DFT results

rVV10 gives C6Br4F8N2O6 (P-1) (remark: doubtful) a hole mass (harmonic mean over directions) of 3.421 m_e. vdW-DF3-opt2 gives C16H10ZnN4O2 (P-1) a hole mass (harmonic mean over directions) of 2.409 m_e. r2SCAN predicts that Ba4ZnO5 (I4) has a hole mass (harmonic mean over directions) of 1.565 m_e. MGGAC gives RbKPb2Sb2 (P3m1) a hole mass (harmonic mean over directions) of 0.396 m_e. PBEsol+SOC predicts that Ba2LaSbO6 (Fm-3m) (remark: doubtful) has a hole mass (harmonic mean over directions) of 1.659 m_e. PBEsol+D3(BJ) gives InS (Pnnm) a hole mass (harmonic mean over directions) of 0.650 m_e. mBJ gives Pb4Zr3O10 (I4/mmm) a hole mass (harmonic mean over directions) of 0.720 m_e and a median energy of the optical transitions of 6.828 eV. HSE06 predicts that cubic perovskite potassium cadmium fluoride (at the lattice parameters of RbCdF3) (remark: doubtful) has a hole mass (harmonic mean over directions) of 1.025 m_e. LDA predicts that rhombohedral potassium niobium oxide ((11-20) plane strained biaxially by -3%) has a hole mass (harmonic mean over directions) of 1.382 m_e, an energy relative to the unstrained cell of 26.14 meV/atom and a mean in-plane stress, positive in tension of -11.63 GPa. r2SCAN predicts that MgSbAlTe4 (I-4) has a hole mass (harmonic mean over directions) of 0.386 m_e. r2SCAN+D3(BJ) predicts that C16H22O8 (P-1) (at 2 GPa) (remark: doubtful: two programs disagree under rVV10) has a hole mass (harmonic mean over directions) of 2.194 m_e. r2SCAN+rVV10 gives C7H11NO4 (P2_1) (pressurized to 2 GPa) a hole mass (harmonic mean over directions) of 2.586 m_e. GLLB-SC gives cadmium metaborate (CdB2O4) (I4/m) (-3.6% axial strain in the [001] direction) a hole mass (harmonic mean over directions) of 1.607 m_e. r2SCAN+rVV10 predicts that CHN5O3 (Cc) (-1.6% axial strain in the [001] direction) has a hole mass (harmonic mean over directions) of 4.127 m_e. r2SCAN predicts that orthorhombic beryllium silicon nitride ((001) plane strained biaxially by +1.5%) has a hole mass (harmonic mean over directions) of 0.731 m_e, an energy relative to the unstrained cell of 6.572 meV/atom and a mean in-plane stress, positive in tension of 8.497 GPa. PBEsol predicts that RbScS2 (P63/mmc) has a hole mass (harmonic mean over directions) of 0.564 m_e. LDA (VWN) predicts that zinc-blende beryllium sulphide (F-43m) ((001) plane strained biaxially by +2%) has a hole mass (harmonic mean over directions) of 0.472 m_e. rVV10 predicts that C4H4O2 (P21) (at 0.5 GPa) (remark: doubtful: two programs disagree under rVV10) has a hole mass (harmonic mean over directions) of 3.037 m_e. r2SCAN gives AgGa3AsPSe2 (P1) a hole mass (harmonic mean over directions) of 0.226 m_e and an energy relative to the Pmm2 order of -1.195 meV/atom. HSE06 gives strontium peroxide (SrO2) (I4/mmm) (remark: doubtful) a hole mass (harmonic mean over directions) of 2.357 m_e. r2SCAN predicts that Hg2Zn5S7 (I-4m2) (-2% biaxial strain in the (001) plane) has a hole mass (harmonic mean over directions) of 0.421 m_e, an energy relative to the unstrained cell of 4.186 meV/atom and a mean in-plane stress, positive in tension of -1.611 GPa. PBEsol gives wurtz-stannite AgCd2GaS4 a hole mass (harmonic mean over directions) of 0.358 m_e. r2SCAN gives NaLiNb2S4 (P-3m1) a hole mass (harmonic mean over directions) of 0.590 m_e, a shear modulus (Hill average) of 57.84 GPa, a Young's modulus (Hill average) of 141.4 GPa, an elastic constant C11 of 189.3 GPa and an elastic constant C12 of 53.88 GPa. r2SCAN+D3(BJ) gives C8H6N2O2Se4 (P-1) ((100) biaxial strain, ε_∥ = +1.6%, ε_⊥ = 0) a hole mass (harmonic mean over directions) of 0.574 m_e, an energy relative to the unstrained cell of 0.531 meV/atom and a mean in-plane stress, positive in tension of 0.358 GPa.